Computed values

When an O atom (in a molecule with no bond to the surface; bonded to C and Si) of intact adsorbed Si(nPr)(OMe)3 on amorphous SiO2 with 4.1 OH per nm² (coverage 0.69 per nm²) is calculated with r2SCAN ΔSCF on r2SCAN+rVV10 geometries (remark: not checked against measurements; one small patch, and a learned potential made the glass; the surface is metastable, as it has a lower form), the core-level O 1s binding-energy shift (relative to O bonded to C and Si in gaseous Si(nPr)(OMe)3) is 0.12 eV, the initial-state part of the O 1s shift (relative to O bonded to C and Si in gaseous Si(nPr)(OMe)3) is 0.73 eV and the final-state (screening) part of the O 1s shift (relative to O bonded to C and Si in gaseous Si(nPr)(OMe)3) is -0.61 eV.
When an O atom (neighbours Ga at 1.90 Å (which has 4 O), Zn at 1.95 Å (4 O), In at 2.18 Å (5 O), In at 2.36 Å (6 O); 2.63 Å from the defect) at an O vacancy (charge 0; the missing O was bonded to 1 In, 1 Ga and 2 Zn; nearest metals Ga at 1.5 Å, Zn at 1.5 Å, In at 2.2 Å, Zn at 2.5 Å and Zn at 3.6 Å) in amorphous InGaZnO₄ quenched at 3 K/ps is calculated with HSE06 ΔSCF on r2SCAN geometries (remark: not checked against measurements; a learned potential made the glass), the ΔEB(O 1s) with respect to the pristine-film O average is 0.38 eV.
We ran r2SCAN ΔSCF on an O atom (of a hydroxyl; neighbours Ga at 1.92 Å (which has 5 O), Ga at 1.99 Å (6 O); H at 0.972 Å; 0.97 Å from the defect) at interstitial H (charge -1; as a hydroxyl; nearest metals Ga at 2.3 Å, Ga at 2.5 Å, Ga at 2.6 Å, Ga at 2.9 Å and Ga at 3.2 Å) in glassy Ga₂O₃ (remark: a learned potential made the glass; metals trap two of the electrons, and in HSE06 such forms are almost never as stable as charge +1; includes a lasting rearrangement of the glass; without the cell's charged background, about 0.2 eV higher per unit of positive charge) and found that its ΔEB(O 1s) with respect to the pristine-film O average is 0.99 eV.
We ran r2SCAN ΔSCF on r2SCAN+rVV10 geometries on an O atom (in ClMoO2; bonded to Mo, and to Al of the surface) of the adsorbed product of the step MoO2Cl2 → MoO2Cl* + Cl* on clean AlN(101̄0) slab (coverage 1.08 × 10¹⁴ cm⁻²) (remark: not checked against measurements; the product may have lower forms) and found that its chemical shift ΔEb of the oxygen 1s binding energy relative to oxygen bonded to molybdenum in MoO₂Cl₂ vapour is -2.71 eV, its ΔBE_initial(O 1s) vs. O bonded to Mo in MoO₂Cl₂(g) is -1.56 eV and its final-state effect on the O 1s core-electron binding energy shift from O bonded to Mo in gaseous MoO₂Cl₂ is -1.15 eV.
We ran HSE06 ΔSCF on r2SCAN geometries on an O atom (neighbours Zn at 1.96 Å (which has 4 O), Zn at 1.98 Å (4 O), In at 2.06 Å (5 O), Zn at 2.34 Å (5 O)) in non-crystalline In-Zn oxide of metal composition In:Zn = 1:3 (undefected host, quenched structure no. 4) (remark: not checked against measurements; a learned potential made the glass) and found that its ΔEB(O 1s) with respect to the pristine-film O average is -0.02 eV.
We ran HSE06 ΔSCF on r2SCAN geometries on an O atom (neighbours Ga at 1.84 Å (which has 4 O), Ga at 1.90 Å (5 O), Ga at 1.91 Å (3 O); 2.96 Å from the defect) at an O vacancy (charge 0; the missing O was bonded to 1 In and 2 Ga; nearest metals Ga at 1.3 Å, Ga at 1.7 Å, In at 2.5 Å, Ga at 3.1 Å and Ga at 3.4 Å) in amorphous In-Ga-Zn-O (In:Ga:Zn = 1:4:1) (remark: not checked against measurements; a learned potential made the glass) and found that its ΔEB(O 1s) with respect to the pristine-film O average is 0.27 eV.
We ran r2SCAN ΔSCF on a hafnium interstitial (Hfᵢ) in monoclinic HfO₂ (charge +4, atom: O with 4 Hf at 1.97 to 2.26 Å, 2.0 Å from the defect) (remark: such values missed their lab check) and found that its O 1s core-level shift relative to the same site in the perfect crystal is 1.85 eV, its O 1s XPS chemical shift vs. the mean of all oxygen sites in the defect-free crystal is 1.61 eV, its initial-state contribution to the O 1s core-level shift relative to the same site in the perfect crystal is 1.89 eV and its screening contribution to the O 1s binding-energy shift with respect to the corresponding site in the pristine crystal is -0.04 eV.
We ran r2SCAN ΔSCF on HSE06 geometries on an O atom (bonded to 3 Zr at 2.08 to 2.31 Å; 5.2 Å from the defect's centre; 4.5 Å into the amorphous ZrO2 from the interface) at an O vacancy (charge +1; spin moment 1 μB; 1.7 Å into the amorphous ZrO2 from the interface) in a stack of all-amorphous ZrO₂-on-Al₂O₃ stack (remark: atoms' shifts narrowly missed their lab check; one small model of the interface; the mean of any spin-split line; includes a wider rearrangement of the stack; the carrier is trapped on other atoms nearby) and found that its ΔBE(O 1s) vs. the interior mean of defect-free amorphous ZrO₂ is 0.26 eV.